Calculations on Hf2ZrPt3Al3 (Amm2) with r2SCAN meta-GGA yield a volume of 17.4 Å³/atom.
Calculations on a neutral Zn vacancy (site 1 of 2) in Cd3Zn2SSe4 (Cm) (30-atom cell, from the pure elements) with HSE06 hybrid DFT (remark: doubtful: it includes the strain energy of another functional's geometry) yield a formation energy of 4.44 eV.
Calculations on Pd₇Ni₅(100) (No. 12) (slab thickness = 16.3 Å) with r2SCAN meta-GGA yield a calculated band gap of 0.00 eV.
With r2SCAN meta-GGA, we obtain for the (10-10) surface of PdAu3Cu2In3 (P-62m) (13.2 Å film) a mean distance to the nearest neighbour of 2.704 Å, a distance between the film's outermost nuclei of 11.31 Å and a shortest distance between two atoms of 2.663 Å.
With r2SCAN-L, we obtain for Ge(As) in BaIr₂BAs (No. 107) (site fraction 1/5) a density of states within about 0.4 eV of the Fermi level of 0.383 states/eV per atom.
With WC, we obtain for Cuᵢ⁰ in Pb₅S₂Se₃ (No. 12) (periodic cell with 30 atoms) a calculated widest gap near the Fermi level of 0.304 eV and a calculated gap between filled and empty levels of 0.000 eV.
Calculations on NdNi2Ge2 (I4/mmm) with GGA-PBEsol yield a density of states within about 0.2 eV of the Fermi level of 2.204 states/eV per atom, a spin polarisation near the Fermi level of 60.22 % and a largest spin moment on one atom of 3.216 μB.
Calculations on P(Te) in Cs₂PbTe₂ (No. 15) (site fraction 1/12) with AM05 (remark: doubtful: it includes the strain energy of another functional's geometry) yield a substitution energy of 2.13 eV.
With r2SCAN+SOC, we obtain for Cd(Al) in Zr₆AlC₄ (No. 11) (site fraction 1/4) a density of states within about 0.4 eV of the Fermi level of 0.349 states/eV per atom.
With HSE06 hybrid DFT, we obtain for CaY₈ (No. 139) a density of states within about 0.2 eV of the Fermi level of 1.540 states/eV per atom.
Calculations on the (010) surface of TiMoAl2 (Imm2) (12.6 Å film) with optB88-vdW yield a density of states within about 0.2 eV of the Fermi level of 0.693 states/eV per atom.
Calculations on TiNbRuAl₅ (No. 123) with PBEsol+SOC yield a calculated band gap of 0.00 eV.
With PET-MAD-S 1.6 (machine-learned potential), we obtain for LiRaAgAs₂ (No. 119) (remark: without LO-TO splitting) a highest zone-center phonon frequency of 301 cm-1.
With GGA-PBEsol, we obtain for AuCrTe₂(112̄0) (No. 166) (slab thickness = 3.9 Å) a work function of 4.99 eV.
With r2SCAN meta-GGA, we obtain for Nb(Al)⁰ (site 1 of 6) in Ta₂NbNi₃Al₆ (No. 8) (relative to the pure elements, supercell of 36 atoms) a formation energy of 0.08 eV.
Calculations on Y₂ZnSn(001) (No. 11) (slab thickness = 7.9 Å) with r2SCAN meta-GGA yield a density of states within about 0.2 eV of the Fermi level of 1.180 states/eV per atom.
With MVS, we obtain for the (100) surface of CaMgZn2Al (I-4m2) (8.4 Å film) a work function of 3.45 eV.
Calculations on Sn₅Se₅S(010) (No. 12) (slab thickness = 8.7 Å) with r2SCAN meta-GGA yield a mean distance to the nearest neighbour of 2.768 Å, a distance between the film's outermost nuclei of 6.687 Å and a shortest distance between two atoms of 2.585 Å.
With HISS, we obtain for La₂Pt₃NiIn₂(112̄0) (No. 156) (slab thickness = 11.4 Å) a density of states within about 0.2 eV of the Fermi level of 0.366 states/eV per atom.
With r2SCAN meta-GGA, we obtain for Sc₃BiTe₂(100) (No. 139) (slab thickness = 8.3 Å) a density of states within about 0.2 eV of the Fermi level of 0.737 states/eV per atom.
Calculations on Fe(Mo) in MoCo₄Pt (No. 216) (site fraction 1/4) with PBEsol+DMFT yield a largest lasting moment of a d shell in the paramagnet of 2.469 μB and a largest instantaneous moment of a d shell of 2.763 μB.
Calculations on Oᵢ⁰ in Ta₂W₃MoN₆ (No. 8) (relative to the pure elements, supercell of 36 atoms) with r2SCAN+D3(BJ) (remark: doubtful: it includes the strain energy of another functional's geometry) yield a formation energy of 3.44 eV.
With MACE-MPA-0 (machine-learned potential), we obtain for YSc₂Hf₃Ir₆ (No. 71) (remark: doubtful: this method may have relaxed the cell to another structure than the given one) a shear modulus (Hill average) of 31.52 GPa, a Young's modulus (Hill average) of 88.80 GPa and an energy of mixing from ScHfIr2 and YHfIr2 in the I4/mmm structure of 5.682 meV/atom.
Calculations on L12 CrPt3 (Pm-3m) with HSE12s yield a calculated band gap of 0.00 eV.
Calculations on a neutral B interstitial in CaPtGa (P-6m2) (36-atom cell) with GGA-PBEsol yield a density of states within about 0.4 eV of the Fermi level of 0.546 states/eV per atom.
With rVV10, we obtain for Mo(Ge) in GST124 (GeSb₂Te₄) (No. 160) (site fraction 1/4) (remark: doubtful: the moment doesn't fit the electron count, so bands are partly filled on this k-mesh) a calculated gap between filled and empty levels of 0.000 eV.
Calculations on a neutral Nb vacancy in Ti2NbSi2 (P4/mbm) (30-atom cell) with revTPSS yield a density of states within about 0.4 eV of the Fermi level of 0.603 states/eV per atom.
With HSE06 hybrid DFT, we obtain for VRh3 (P63/mmc) (remark: doubtful: it includes the strain energy of another functional's geometry) a formation energy of -0.49 eV/atom.
With HSE06 hybrid DFT, we obtain for Cs2KNaAu2As2 (Pm) a calculated band gap of 1.45 eV.
Calculations on Ga(Sn) (next to 3 Se and 3 Te) in Pb₅Sn₂Se₂Te₅ (No. 8) (site fraction 1/6) with optB88-vdW (remark: doubtful: it includes the strain energy of another functional's geometry) yield a substitution energy of 0.62 eV.
With r2SCAN+rVV10, we obtain for Sc2TiSnN (P4/mmm) a density of states within about 0.4 eV of the Fermi level of 0.778 states/eV per atom.
Calculations on Mg₂Sc₂Ir₄B(101) (No. 139) (slab thickness = 18.7 Å) with r2SCAN+SOC yield a work function of 4.10 eV.